Simulation summary

formula & space group & case & method & substitution energy E$_{sub}$ [eV] \\
\hline
HfZrSe4 & P-3m1 & I substituting for Se (site 4 of 4), 1 in 24 & MACE-MPA-0+D3(BJ) (machine-learned potential) & -0.2 \\